Computed values

MACE-MPA-0 (machine-learned potential) gives a neutral He interstitial in AgRuO4 (C2/c) (24 atoms per supercell, pure elements as reference) a formation energy of 0.84 eV.
HSE06 hybrid DFT predicts that the SnPd2 (10-10) surface (P-62m) (6.4 Å slab) (remark: doubtful: it includes the strain energy of another functional's geometry) has a surface energy of 1.29 J/m².
r2SCAN+D4 gives a neutral Cs-site vacancy in CsBC4N4 (I41/a) (simulation box of 40 atoms) a net spin moment of the cell of 0.997 μB and a largest spin moment on one atom of 0.030 μB.
r2SCAN meta-GGA predicts that an Ir substitutional on Rh (14-fold site) in Al4NiRh3 (P4/mmm) (site fraction 1/12) has a substitution energy of 0.23 eV.